DFT results

Within r²SCAN+rVV10, rhombohedral Ba1 Cu1 Ge1 Sr1(11-20) surface (R3m) (d_slab = 8.6 Å) is found to have a density of states within about 0.2 eV of the Fermi level of 0.613 states/eV per atom. monoclinic Fe3 Pt4 Ti2(001) surface (C2/m) (d_slab = 7.7 Å) was studied in PBEsol+DMFT, where its largest lasting moment of a d shell in the paramagnet equals 2.707 μB and its largest instantaneous moment of a d shell equals 2.841 μB. Within hybrid DFT (HSE06), trigonal C4 Mo1 Nb6 Ta1 (P3m1) is found to have a density of states within about 0.4 eV of the Fermi level of 0.287 states/eV per atom. A neutral Pd vacancy defect in rhombohedral La1 Mg1 Pd2 (R-3m) (64-atom simulation cell) was studied in hybrid DFT (HSE06), where its density of states within about 0.4 eV of the Fermi level equals 0.393 states/eV per atom. Within TASK, triclinic Au1 Br1 Ga1 I3 (P1) is found to have a mean electron effective mass of 1.18 m_e. The (11-20) surface of BaGaSnH (P3m1) (9.0 Å film) was studied in DFT (r2SCAN), where its surface energy equals 0.70 J/m2. Within DFT (r2SCAN), trigonal Ag2 Al7 (P-31m) is found to have a volume of 16.2 Å³/atom. Within BEEF-vdW, trigonal Cd3 Hg1 S2 Te2(11-20) surface (P3m1) (d_slab = 4.4 Å) (remark: doubtful: it includes the strain energy of another functional's geometry) is found to have a surface energy of 0.17 J/m2.